When a nitrogen-on-oxygen substitution (N_O) in monoclinic IGZO (No. 10) (ordered rows of Ga and Zn, defect charge -1, Cs point symmetry) is calculated with PBEsol at r²SCAN's lattice, the average distance between the defect N atom and 2 neighboring Ga atoms is 1.875 Å.